Si2CN4 in Aea2, orthorhombic, interstitial As by DD-RSH-CAM -> As–C nearest-neighbour bond length for charge -3 1.97 Å
gaseous SiHCl2, name: dichlorosilyl radical by ωB97M-V//ωB97X-D3(BJ) -> Si 3p AO contribution to the excess-electron MO (optimized anion) 43 %, Si 3s AO contribution to the excess-electron MO (optimized anion) 24 %, Cl 3p AO contribution to the excess-electron MO (optimized anion) 21 %, H 1s AO contribution to the excess-electron MO (optimized anion) 8 %, r_rms (added-electron orbital, anion at its optimized geometry) 1.9 Å
Rh self-diffusion along the coincidence interface of Rh(111) with N-terminated TiN(111), matched at 16:13 surface cells, rotated by 13.9°, TiN strained by -0.4% and -0.4% by RPBE (remark: the same calculation in r2SCAN missed its lab check; an idealized interface) -> migration activation energy of Rh monovacancies along [-101] 1.24 eV, migration activation energy of Rh monovacancies along [1-21] 1.24 eV, self-interstitial migration barrier along [-101] (Rh) 1.41 eV, self-interstitial migration barrier along [1-21] (Rh) 1.41 eV
O-site F in amorphous In-Zn mixed oxide ([In]:[Zn] = 5:1), O site, originally CN = 3 with r(O–In) = 2.04, 2.06, 2.08 Å by HISS (remark: a learned potential made the glass; not checked against measurements; one site in one model; the ion has left its site, so it's more like an interstitial near a neutral vacancy; a lower form of another sort isn't counted) -> transition level ε(+1/−1) measured down from the CBM -0.57 eV
aqueous oxidation of the Ge-Si bond of Ge(SiH3)(OH)2-SiH3 (a cluster model of SiGe) by peracetic acid with HF, 1 mol dm⁻³ preassociated etchant, 3 further water molecules treated explicitly, oxidation in more than one elementary step by PBE0-D3(BJ)/SMD//B3LYP-D4 (remark: this method missed its lab check; the change with temperature is unreliable; ωB97M-V's barriers for Ge and SiGe are far above those from measured etch rates) -> decadic logarithm of the Eyring–Polanyi rate per bond in s⁻¹ at 80 °C with the pre-formed etchant complex at 1 mol dm⁻³ 0.0
AlMe2Cl adsorbed on bare tetragonal W2N(001), of the β-Mo2N type, not dissociated, surface concentration 0.68E14 cm-2 by rev-vdW-DF2 (remark: the same calculation in r2SCAN+rVV10 missed its lab check; the surface is metastable, as it has a lower form) -> adsorption energy with respect to 1/2 (AlMe2Cl)2(g) -2.13 eV
amorphous SiO2 with one OH group to six Si (modelled as Si36O75H6), one NH3 molecule, at one cell's bottleneck, in a ring of 11 Si and 11 O atoms, centred 2.04 Å from the nearest atom of the undisturbed glass, closest contact H to O 2.18 Å by transition-state theory on r2SCAN+rVV10 (remark: not checked against measurements; the glass is a bond-switching model; may hold only below about 10^-1 Pa; one of the path's saddles is unconfirmed, so the barrier may be too low; a lower path may be missing; uncertain by an order of magnitude or more; a real film may be far more permeable) -> log10(P in mol/m/s/Pa) for the given cell, dilute-gas regime, 25 °C -13.8
HfO2 (hafnium oxide) in P2_1/c, monoclinic, baddeleyite structure, a < b < c, β = 100°, (110)[001] shear, all other stress components relaxed by r²SCAN -> strain normal to the shear plane at 1.4% shear strain 0.0 %, strain normal to the shear plane at 3.5% shear strain 0.1 %, strain normal to the shear plane at 7% shear strain 0.2 %, strain normal to the shear plane at 10.5% shear strain 0.4 %, strain normal to the shear plane at 12.2% shear strain 0.5 %, strain normal to the shear plane at 13.1% shear strain 0.6 %
A-type La2O3, interstitial Cl by HSE (remark: this charge state isn't settled) -> Cl–O nearest-neighbour bond length for charge -1 2.66 Å
β-Ga2O3 in C2/m, Zn on Ga's site, charge -1, on the Ga site with 6 O at 1.94 to 2.07 Å, atom: Ga with 6 O at 1.90 to 2.10 Å, 3.0 Å from the defect by r2SCAN ΔSCF (remark: such values missed their lab check, which had only other elements) -> Ga 2p XPS chemical shift vs. the equivalent site in the defect-free crystal -0.51 eV, Ga 2p core-level shift with respect to the site-averaged pristine bulk value -0.56 eV, initial-state contribution to the Ga 2p core-level shift relative to the same site in the perfect crystal -0.51 eV, core-hole screening component of the gallium 2p XPS chemical shift vs. the same crystallographic site in the defect-free crystal 0.00 eV
the reaction SiHF3* → SiHF2* + F* on Si-terminated hexagonal MoSi2(10-11) by harmonic transition-state theory on rev-vdW-DF2 (remark: this method missed its lab check on barriers) -> log10 of the forward rate constant in s⁻¹ at 200 °C 1.5, log10 of the forward rate constant in s⁻¹ at 300 °C 3.2, log10 of the forward rate constant in s⁻¹ at 400 °C 4.4, log10 of the reactive sticking probability at 300 °C -10.1
BBB* dissociation to B2* + B* at the (321) surface of molybdenum by rev-vdW-DF2 -> B···B distance in the TS, breaking bond 2.39 Å, absolute value of the transition-state imaginary frequency, frozen slab 182 1/cm, q_ads(TS), net Bader charge -1.73 e, ZPE difference between transition state and initial state -0.07 eV
H_O (one H on an O site) in amorphous In-Ga-Zn oxide with In:Ga:Zn = 3:2:1, 0 charge state, H–Ga and H–In bond lengths 1.63 and 1.84 Å, shortest H···O distance 2.34 Å by r²SCAN (remark: a learned potential made the glass) -> net atomic charge of H from Bader analysis -0.47 e
the reaction SiHF3* → SiHF2* + F* on Si-terminated MnP-type RhSi(011) (axes b < a < c) by RPBE//rev-vdW-DF2 (remark: not checked against measurements) -> reaction energy at infinite separation of the adsorbed species -0.84 eV
SbBr3/Cu(111), clean surface, not dissociated, surface concentration 1.14E14 cm-2 by r2SCAN+rVV10 (remark: this method missed its lab check; at best metastable, as a reacted form is lower in r2SCAN+rVV10) -> E_slab+ads − E_slab − E_ads,free -1.05 eV
a C dangling bond (backed by three Si) near the interface of SiO2 on the polar faces of 4H-SiC, 0.8 Å into the 4H-SiC from interface 2, the C face, (000-1), of 4H-SiC against SiO2, total charge 0, reaction: C• + H2 → C-H + H by HSE (remark: one path at one site in one model; this method missed its lab check) -> ΔE‡ (forward) 0.65 eV, reverse activation energy 0.55 eV, reaction energy ΔEr (EFS − EIS) 0.10 eV
(2×2)-O_hcp/Ru(0001) at θ_O = 0.25, C atom (in C7H9Ru; bonded to 3 H and C) of the adsorbed product of the step Ru(EtCp)2 → Ru(EtCp)* + EtCp*, coverage 0.99 × 10¹⁴ cm⁻² by r2SCAN on r2SCAN+rVV10 geometries (remark: the product may have lower forms) -> ground-state q_Bader(C) 0.00 e, C Bader charge (core-hole state, incl. hole charge) -1.13 e, extra electrons in the adsorbate's Bader volumes with the core hole relative to the ground state (overestimate of charge transfer) 0.63
Ge, substitutional In, energetically preferred configuration in each charge state by r²SCAN -> diagonal component of the isotropic elastic dipole tensor, P11 = P22 = P33 (charge state -1, EF at VBM, positive for lattice expansion) 5.1 eV
interstitial O at the metastable form of the coincidence interface of C54 TiSi2(001) with N-terminated TiN(111), 1 solute atom/1.38 nm², supercell matching 7:19 surface cells, rotation θ = 4.2°, ε(TiN) = -3.1%, -3.6%, with a < b < c by GGA-PBEsol (remark: not checked against measurements; an idealized interface, with no sites tried inside the TiN; the clean interface may be only metastable) -> interstitial segregation energy from bulk TiSi2 at the lowest-energy segregation site (negative if exothermic) -2.54 eV
CO adsorbed on freestanding graphene, not dissociated, surface concentration 0.77E14 cm-2 by r2SCAN+rVV10 -> Bader charge on the adsorbate (net, positive for electron loss) -0.01 e, change in work function on adsorption (ΔΦ) 0.02 eV
CH2CHCH_ad → CHCHCH_ad + H_ad on IrSi (011) (Si-terminated, axes b < a < c) by harmonic transition-state theory on optB88-vdW//rev-vdW-DF2 (remark: the same calculation in rev-vdW-DF2 missed its lab check on barriers) -> log10 of the forward rate constant in s⁻¹ at 200 °C 6.1, log10 of the forward rate constant in s⁻¹ at 300 °C 7.3, log10 of the forward rate constant in s⁻¹ at 400 °C 8.2, log10 of the reverse rate constant in s⁻¹ at 300 °C, per site at unit coverages 8.6
Ca/Mo co-substituted Pca2₁ HfO2 (Ca on 6.25% of cation sites, Mo on 6.25% of cation sites), zero external stress, one Hf28Ca2Mo2O64 SQS supercell, one domain, index 1 for the long axis and 3 for the polar axis, pointing along P relative to fluorite by GGA-PBEsol (remark: not checked against measurements) -> elastic stiffness C11 334 GPa, elastic stiffness C22 364 GPa, elastic stiffness C33 360 GPa, elastic stiffness C23 120 GPa, elastic stiffness C13 102 GPa, elastic stiffness C12 128 GPa
the gas-phase dissociative ionization e⁻ + MoCp2 → MoCp + Cp⁺ + 2 e⁻ by PBE0-D3(BJ)//ωB97X-D3(BJ) (remark: not checked against measurements) -> thermodynamic energy threshold E_thr at 0 K 13.56 eV
CsCl-type NiAl, S atom occupying a Ni lattice site by GGA-PBEsol (remark: not checked against measurements) -> isotropic elastic dipole (positive for lattice expansion) 7.1 eV
substrate-free ZrO2 film 6 cation layers thick, cut parallel to the (100) plane of the monoclinic P21/c crystal, H2O adsorbed on both faces, 1 per 28 Å² on each by r2SCAN+rVV10 (remark: not checked against measurements) -> average bond length d_avg in cation layer 1 from the surface (mean of both sides of the slab) 2.120 Å, average bond length d_avg in cation layer 2 from the surface (mean of both sides of the slab) 2.142 Å, average bond length d_avg in cation layer 3 from the surface (mean of both sides of the slab) 2.143 Å
polar orthorhombic ZrO2 with both Sn substitution (3.12% of cation sites) and uncompensated O-site vacancies (1.56% of O sites), fully relaxed at zero stress, one Zr31SnO63 special quasirandom structure, uniform switching path that exchanges the polar and spacer layers by GGA-PBEsol (remark: the same calculation in r2SCAN+rVV10 missed its lab check; real films switch at far lower fields) -> forward intrinsic coercive field (maximum-slope estimate from the switching path) 9.6 MV/cm, intrinsic Ec from the steepest slope of the path (backward) 7.6 MV/cm
pair of neutral Cs and Re atoms in vacuum, lowest-energy state found, with respect to the isolated atoms by scalar-relativistic r2SCAN (remark: not checked against measurements; lacks spin-orbit coupling, which matters here) -> potential energy of interaction with the atoms 1.2 Å apart 138.6 eV, potential energy of interaction with the atoms 1.3 Å apart 91.32 eV, potential energy of interaction with the atoms 1.4 Å apart 60.33 eV, potential energy of interaction with the atoms 1.5 Å apart 40.10 eV, potential energy of interaction with the atoms 1.6 Å apart 26.41 eV, potential energy of interaction with the atoms 1.8 Å apart 11.03 eV
4H-SiC in P6_3mc, hexagonal, Pt atom occupying a Si lattice site, 2b site, CN = 4 (C), d_avg = 1.89 Å by DD-RSH-CAM -> Pt–C nearest-neighbour bond length for charge +2 1.99 Å, off-center displacement of Pt (charge state +2) 0.03 Å, Pt–C nearest-neighbour bond length for charge +1 2.01 Å, off-center displacement of Pt (charge state +1) 0.04 Å, Pt–C nearest-neighbour bond length for charge 0 2.02 Å, off-center displacement of Pt (charge state 0) 0.02 Å
pair of neutral Lu and Bi atoms in vacuum, lowest-energy state found, zero impact parameter, as a function of c.m. collision energy by scalar-relativistic PBE0 (remark: not checked against measurements) -> r_min at 300 eV 1.028 Å, r_min at 1000 eV 0.780 Å, r_min at 3000 eV 0.589 Å
pair of neutral Pd and Sn atoms in vacuum, unrestricted formalism, lowest electronic state obtained by scalar-relativistic r2SCAN -> number of unpaired electrons (nα − nβ) at r = 0.9 Å 2, number of unpaired electrons (nα − nβ) at r = 1 Å 2, number of unpaired electrons (nα − nβ) at r = 1.1 Å 2, number of unpaired electrons (nα − nβ) at r = 1.2 Å 2, number of unpaired electrons (nα − nβ) at r = 1.3 Å 2, number of unpaired electrons (nα − nβ) at r = 1.4 Å 2
InGaZnO4 (amorphous, low density, 5.53 g/cm³), O atom (bonded to 2 Ga and 1 Zn; 3.62 Å from the defect) at an O vacancy (charge +2; the missing O was bonded to 2 Ga and 2 Zn; nearest metals Zn at 2.1 Å, Ga at 2.3 Å, Ga at 2.4 Å, Zn at 2.4 Å and Ga at 2.9 Å) by HSE06 on r2SCAN geometries (remark: such values missed their lab check; a learned potential made the glass) -> oxygen-17 quadrupolar coupling C_Q 4.95 MHz
Al substituting for Co at the coincidence interface of Si-terminated CoSi2(111) with N-terminated WC-type TaN(0001), 1 solute per 0.86 nm², 7:12 surface unit cell match, twist angle 10.9°, TaN strain -2.2% and -2.2% by RPBE (remark: the same calculation in r2SCAN missed its lab check; an idealized interface, with no sites tried inside the TaN; a lower structure may exist; the clean interface may be only metastable; the conductor would break within itself first; the fracture surfaces are metastable) -> ΔW_sep per solute atom (Rice-Wang), solute on the TaN fracture surface, negative for embrittlement -0.44 eV